DFT results

According to HISS, the O-site Cl dopant in a-InGaZnO4 (original O-site coordination: 1 Zn + 3 In at 1.91, 2.16, 2.16 and 2.29 Å, respectively) (remark: a learned potential made the glass; not checked against measurements; one site in one model) has a charge-state transition level (-/+) under the CBM of -0.62 eV.